DFT results

Compound	Space group	System	Method	Remark	Result
CuAl2-type Ta2Ni	I4/mcm	on the lattice of Ta2Si	DFT-PBEsol	-	mean distance to the nearest neighbour 2.593 Å; mean distance from the Ni site to its 10 nearest neighbours 2.607 Å
cubic rhenium(VI) oxide	-	biaxially strained by -3% in the (111) plane, cell otherwise fixed	DFT-PBEsol	-	mean distance to the nearest neighbour 1.836 Å; shortest distance from Re to its first shell of neighbours 1.836 Å; longest distance from Re to its first shell of neighbours 1.836 Å
BaSe	Fm-3m	on the lattice of BaS	DFT-r2SCAN	-	mean distance to the nearest neighbour 3.211 Å; mean distance from the Se site to its 6 nearest neighbours 3.211 Å
TiTaN2	No. 187	in the HfTaN2 lattice	DFT-PBEsol	-	mean distance to the nearest neighbour 2.222 Å; mean distance from the Ti site to its 6 nearest neighbours 2.223 Å
SrGaGeH	P3m1	-	DFT-r2SCAN	doubtful	mean distance to the nearest neighbour 2.112 Å
rorisite (CaFCl)	-	biaxially strained by +3% in the (001) plane, cell otherwise fixed	DFT-PBEsol	-	mean distance to the nearest neighbour 2.586 Å; shortest distance from Ca to its first shell of neighbours 2.373 Å; longest distance from Ca to its first shell of neighbours 2.373 Å
ordered Sc0.5Al0.5N	No. 166	shear strain of +1.12% between the [0001] and [11-20] directions	DFT-PBEsol	-	mean distance to the nearest neighbour 2.100 Å; shortest distance from Sc to its first shell of neighbours 2.181 Å; longest distance from Sc to its first shell of neighbours 2.197 Å
MoAg	No. 51	in the MoIr lattice	DFT-PBEsol	-	mean distance to the nearest neighbour 2.614 Å; mean distance from the Ag site to its 12 nearest neighbours 2.744 Å
VN (vanadium mononitride)	No. 189	in the TaN lattice	DFT-PBEsol	-	mean distance to the nearest neighbour 2.016 Å; mean distance from the V site to its first shell of neighbours 2.132 Å
HfPd2Al	No. 225	in the HfCu2Al lattice	DFT-PBEsol	-	mean distance to the nearest neighbour 2.656 Å; mean distance from the Pd site to its 8 nearest neighbours 2.656 Å
ordered Hf0.5Zr0.5C	No. 123	in the HfTaC2 lattice	DFT-PBEsol	-	mean distance to the nearest neighbour 2.250 Å; mean distance from the Zr site to its 6 nearest neighbours 2.257 Å
KVF3 (potassium vanadium trifluoride)	No. 221	in the KMgF3 lattice	DFT-PBEsol	-	mean distance to the nearest neighbour 2.161 Å; mean distance from the V site to its 6 nearest neighbours 1.996 Å